SG4 predicts that the (100) surface of tetragonal zircon BiVO4 in I41/amd (7.3 Å film) has a theoretical E_g^dir of 3.202 eV.
HISS gives the (0 0 1) surface plane of Ca3 In1 N3 in Cmcm, orthorhombic (slab thickness = 5.0 Å) a theoretical E_g^dir of 1.681 eV.